Simulation summary

When Nb$_{6}$Mn$_{5}$Ru in #71 is calculated with r2SCAN, the colour CIELAB (L*) is 84, the colour CIELAB (a*) is -1, the colour CIELAB (b*) is 2 and the colour CIELAB (C*) is 2. When Ti$_{6}$IrAu in #200 is calculated with r2SCAN, the colour CIELAB (L*) is 82, the colour CIELAB (a*) is 0.00, the colour CIELAB (b*) is 11 and the colour CIELAB (C*) is 11. We ran r2SCAN on Mg$_{2}$Ag$_{2}$Zn$_{5}$Al in #127 and found that its colour CIELAB (L*) is 91, its colour CIELAB (a*) is 1, its colour CIELAB (b*) is 0.00 and its colour CIELAB (C*) is 1. We ran r2SCAN on RuRhPt$_{2}$ in #119 and found that its colour CIELAB (L*) is 91, its colour CIELAB (a*) is 0.00, its colour CIELAB (b*) is 1 and its colour CIELAB (C*) is 1. When Mg$_{4}$RhPtSi$_{2}$ in #187 is calculated with r2SCAN, the colour CIELAB (L*) is 75, the colour CIELAB (a*) is -1, the colour CIELAB (b*) is 2 and the colour CIELAB (C*) is 2. We ran r2SCAN on SrZn$_{3}$Ge$_{2}$ in #12 and found that its colour CIELAB (L*) is 79, its colour CIELAB (a*) is 0.00, its colour CIELAB (b*) is -2 and its colour CIELAB (C*) is 2. When PtCuAu$_{2}$ in #123 is calculated with r2SCAN, the colour CIELAB (L*) is 82, the colour CIELAB (a*) is 1, the colour CIELAB (b*) is 6 and the colour CIELAB (C*) is 6. When Ba$_{2}$LaIn$_{3}$ in #65 is calculated with r2SCAN, the colour CIELAB (L*) is 84, the colour CIELAB (a*) is -3, the colour CIELAB (b*) is 6 and the colour CIELAB (C*) is 7. We ran r2SCAN on CaGaGe in Imm2 and found that its colour CIELAB (L*) is 72, its colour CIELAB (a*) is 0.00, its colour CIELAB (b*) is -5 and its colour CIELAB (C*) is 5. When Pd5Ag2Au5 in C2/m is calculated with r2SCAN, the colour CIELAB (L*) is 80, the colour CIELAB (a*) is 1, the colour CIELAB (b*) is 5 and the colour CIELAB (C*) is 5. We ran r2SCAN on MoNi$_{6}$Zn in #123 and found that its colour CIELAB (L*) is 86, its colour CIELAB (a*) is 0.00, its colour CIELAB (b*) is 1 and its colour CIELAB (C*) is 1. When La$_{2}$MgPt$_{3}$Ge$_{4}$ in #115 is calculated with r2SCAN, the colour CIELAB (L*) is 72, the colour CIELAB (a*) is -1, the colour CIELAB (b*) is 1 and the colour CIELAB (C*) is 2. When TaNbW in #63 is calculated with r2SCAN, the colour CIELAB (L*) is 78, the colour CIELAB (a*) is 1, the colour CIELAB (b*) is 1 and the colour CIELAB (C*) is 2. When ZrVMo in #74 is calculated with r2SCAN, the colour CIELAB (L*) is 84, the colour CIELAB (a*) is 0.00, the colour CIELAB (b*) is 2 and the colour CIELAB (C*) is 2. We ran r2SCAN on Ca$_{2}$Pt$_{7}$CuP$_{3}$ in #119 and found that its colour CIELAB (L*) is 79, its colour CIELAB (a*) is 0.00, its colour CIELAB (b*) is 7 and its colour CIELAB (C*) is 7. We ran r2SCAN on Li$_{3}$Pd$_{3}$Al$_{2}$ in #160 and found that its colour CIELAB (L*) is 87, its colour CIELAB (a*) is 3, its colour CIELAB (b*) is 9 and its colour CIELAB (C*) is 10. When NaCu3F6 in Cmmm is calculated with r²SCAN+U, the colour CIELAB (L*) is 30, the colour CIELAB (a*) is -3, the colour CIELAB (b*) is 7 and the colour CIELAB (C*) is 8. We ran r2SCAN on YSc$_{3}$Fe in #221 and found that its colour CIELAB (L*) is 77, its colour CIELAB (a*) is 2, its colour CIELAB (b*) is -8 and its colour CIELAB (C*) is 9. We ran r2SCAN on Cs$_{3}$Sr(BO$_{3}$)$_{2}$ in #164 and found that its colour CIELAB (L*) is 26, its colour CIELAB (a*) is -2, its colour CIELAB (b*) is -5 and its colour CIELAB (C*) is 5. When MnFe$_{3}$Al$_{2}$ in #65 is calculated with r2SCAN, the colour CIELAB (L*) is 80, the colour CIELAB (a*) is 0.00, the colour CIELAB (b*) is 6 and the colour CIELAB (C*) is 6. We ran r2SCAN on Y2Ni3GaGe4 in P-4m2 and found that its colour CIELAB (L*) is 76, its colour CIELAB (a*) is 0.00, its colour CIELAB (b*) is 3 and its colour CIELAB (C*) is 3. We ran r2SCAN on Mg$_{8}$Pd$_{2}$Sn in #12 and found that its colour CIELAB (L*) is 90, its colour CIELAB (a*) is 0.00, its colour CIELAB (b*) is 0.00 and its colour CIELAB (C*) is 0.00. We ran r2SCAN on UPH in #187 and found that its colour CIELAB (L*) is 70, its colour CIELAB (a*) is 5, its colour CIELAB (b*) is -3 and its colour CIELAB (C*) is 6. When Sc$_{8}$CSe$_{3}$S$_{3}$ in #166 is calculated with r2SCAN, the colour CIELAB (L*) is 67, the colour CIELAB (a*) is 4, the colour CIELAB (b*) is 22 and the colour CIELAB (C*) is 23. We ran r2SCAN on Y5Pd2Te in I4/mcm and found that its colour CIELAB (L*) is 75, its colour CIELAB (a*) is -2, its colour CIELAB (b*) is 11 and its colour CIELAB (C*) is 11. When Mg$_{2}$AuIn$_{2}$ in #139 is calculated with r2SCAN, the colour CIELAB (L*) is 95, the colour CIELAB (a*) is 1, the colour CIELAB (b*) is 1 and the colour CIELAB (C*) is 1. When MgHf$_{3}$Pd$_{12}$ in #123 is calculated with r2SCAN, the colour CIELAB (L*) is 82, the colour CIELAB (a*) is -2, the colour CIELAB (b*) is -3 and the colour CIELAB (C*) is 4. We ran r2SCAN on Ti8AlC4 in I4/m and found that its colour CIELAB (L*) is 73, its colour CIELAB (a*) is -1, its colour CIELAB (b*) is 3 and its colour CIELAB (C*) is 3. When Ti$_{4}$CN$_{3}$ in #221 is calculated with r2SCAN, the colour CIELAB (L*) is 65, the colour CIELAB (a*) is 21, the colour CIELAB (b*) is 14 and the colour CIELAB (C*) is 25. We ran r2SCAN on W$_{2}$As$_{3}$ in #12 and found that its colour CIELAB (L*) is 72, its colour CIELAB (a*) is 0.00, its colour CIELAB (b*) is 0.00 and its colour CIELAB (C*) is 0.00. We ran r2SCAN on Ti$_{3}$NSe in #63 and found that its colour CIELAB (L*) is 79, its colour CIELAB (a*) is 1, its colour CIELAB (b*) is 3 and its colour CIELAB (C*) is 3. We ran r²SCAN+rVV10 on La$_{2}$PtTe in #166 and found that its colour CIELAB (L*) is 56, its colour CIELAB (a*) is -1, its colour CIELAB (b*) is -15 and its colour CIELAB (C*) is 15.